compound; symmetry; case; theory; result
molybdenum manganese germanide (MoMnGe); Pnma, No. 62; double counting: fixed, bands: pbesol, kelvin: 600; PBEsol+DMFT at 600 K with a fixed double counting; magnetic-ion PDOS normalized to the total DOS at the poorer DMFT gap edge (0 when the gap is absent or determined by a wide band) 0.00 %
titanium aluminum antimonide (Ti6AlSb); Pm-3, No. 200; -; DFT-PBEsol; "calculated density 5.42 g/cm³; ΔE vs. competing phases 31 meV per atom; Fermi-level density of states 1.54 per eV per atom"
Mn2Li6ON2S; P-1, No. 2; -; DFT-r2SCAN; "maximum magnetic moment on an individual atom 3.07 μB; μ0M 0.00 T; abs((N_↑ − N_↓)/(N_↑ + N_↓)) at EF 0.00 %; energy by which FM order is favored over the best competing order -333 meV per magnetic atom"
intermetallic SrMgFe2; I4/mmm, No. 139; -; DFT-r2SCAN; enthalpy of formation 0.72 eV atom⁻¹